Q: What does r2SCAN+rVV10 give for an N atom (bonded to 2 C and Ti; one of 2 alike) of intact adsorbed Ti(NMe2)4 on hydroxyl-covered monoclinic ZrO2(-111) with a bridging OH density of 4.5 × 10¹⁴ cm⁻² (adsorbed at a surface density of 0.75 × 10¹⁴ per cm²) (remark: a bond of the surface opens)?
A: The bond distance R(N–C) is 1.45 angstrom, the bond distance R(N–Ti) is 1.94 angstrom and the vertical position with respect to the top non-H surface atom prior to adsorption is 3.4 angstrom.